HfPt3S2Se6 in Cm, neutral Hf interstitial, 24-atom cell, from the pure elements | optPBE-vdW (remark: doubtful: it includes the strain energy of another functional's geometry) | defect formation energy: -1.49 eV
PSSc₄Se₂ in P2/m, neutral P-on-Se antisite defect (PSe) (site 1 of 2), 32 atoms per supercell, pure elements as reference | MACE-MPA-0 (machine-learned potential) | defect formation energy: 0.16 eV